{"formula": "TaHfSSe₃", "sg": "P3m1, No. 156", "case": "Ta(Hf)[0] defect, simulation box of 24 atoms", "xc": "r2SCAN", "DOS within ~0.4 eV of E_F [states/eV per atom]": 0.419}
{"formula": "Zn₁₁NiY", "sg": "P1̄, No. 2", "case": "V(Zn)[0] defect (next to 10 Zn), 26-atom supercell, elemental reference states", "xc": "r2SCAN", "defect formation enthalpy ΔH_f [eV]": 0.8}
{"formula": "Ru₂Ag₃LiO₆", "sg": "C2/m, No. 12", "case": "vanadium replacing Ru, 1 out of 6", "xc": "PBEsol", "DOS within ~0.4 eV of E_F [states/eV per atom]": 0.407, "spin polarisation in the vicinity of the Fermi level [%]": -45.92, "net μ_spin per cell [Bohr magnetons]": 8.997, "maximum local spin moment [Bohr magnetons]": 1.174}
{"formula": "Hf5S6Se2Te2", "sg": "Cm", "case": "V substituting for Hf (next to 4 S, 1 Se and 1 Te), 1 in 10", "xc": "r²SCAN+D3(BJ)", "remark": "doubtful: two programs disagree under rVV10", "substitutional energy [eV]": 2.4}
{"formula": "SnMnSe₄", "sg": "C2/m, No. 12", "case": "V(Se)[0] defect (next to 2 Mn and 1 Sn), 36-atom supercell, elemental reference states", "xc": "rVV10", "defect formation enthalpy ΔH_f [eV]": 1.0}
{"formula": "In₅AuPd₆", "sg": "Immm, No. 71", "xc": "r2SCAN", "mean atomic volume [A^3/atom]": 17}
{"formula": "ordered HgSe₀.₅Te₀.₅ (100) surface", "sg": "P4̄m2, No. 115", "case": "6.7 Å thick", "xc": "LDA", "IP [eV]": 5.1}
{"formula": "Al₂NiCoIr₂Zr₂", "sg": "P4̄m2, No. 115", "xc": "WC", "magnetic moment [Bohr magnetons per atom]": 0.1}
{"formula": "Pb2CdSSe2", "sg": "Imm2", "case": "(010) surface, 8.9 Å film", "xc": "r2SCAN", "surface formation energy [J/m²]": 0.3}
{"formula": "Sc3Pd2", "sg": "R-3", "case": "neutral Pd vacancy, 30-atom cell, Sc-rich", "xc": "OFR2", "remark": "doubtful: it includes the strain energy of another functional's geometry", "defect formation enthalpy ΔH_f [eV]": 0.6}
{"formula": "Ru₂Y₂Tb₃O₁₂", "sg": "C2/m, No. 12", "xc": "PBEsol", "remark": "doubtful", "DOS within ~0.4 eV of E_F [states/eV per atom]": 1.108}
{"formula": "NbNa₃S₂Se₂", "sg": "Fmm2, No. 42", "case": "Nb(Na)[0] defect (14-fold site), simulation box of 32 atoms", "xc": "HSE06", "computed widest gap in the density of states around E_F [eV]": 0.948, "computed energy gap between occupied and unoccupied states [eV]": 0.913, "net μ_spin per cell [Bohr magnetons]": 2, "maximum local spin moment [Bohr magnetons]": 1.067}
{"formula": "BaPt2As", "sg": "I-42d", "case": "(110) surface, 7.3 Å film", "xc": "rev-vdW-DF2", "remark": "doubtful: it includes the strain energy of another functional's geometry", "surface formation energy [J/m²]": 0.9}
{"formula": "In₅AuLa", "sg": "P4/mmm, No. 123", "case": "Al(In) defect (12-fold site), 1 out of 20", "xc": "HSEsol", "DOS within ~0.4 eV of E_F [states/eV per atom]": 0.371}
{"formula": "MgAg2SiSSe3", "sg": "Cm", "case": "Br substituting for Se (site 1 of 2), 1 in 12", "xc": "r²SCAN+D3(BJ)-ATM", "net μ_spin per cell [Bohr magnetons]": 1, "maximum local spin moment [Bohr magnetons]": 0.260}
{"formula": "Sc2Pt4AlSi", "sg": "Amm2", "case": "(010) surface, 7.1 Å film", "xc": "HSE06", "electron work function [eV]": 4.0}